## Gd2LuYSi2O10 (space group P-1, no. 2)
a calculation of Ce³⁺'s light (r2SCAN+U ΔSCF and a learned potential's force constants) results
bandwidth of each component of the Ce³⁺ emission doublet at 300 K: 363 meV